Calculated properties

Compound & System & Functional & Mean nearest-neighbor separation [Å] & out-of-plane distance between the outermost atoms [Å] & Nearest-neighbour separation between a substitutional atom and the host film [Å] \\
\hline
ScCoC2 & (100) film, about 12 Å thick, with Ni for the outermost Co & DFT-PBEsol & 1.731 & 10.05 & 1.982 \\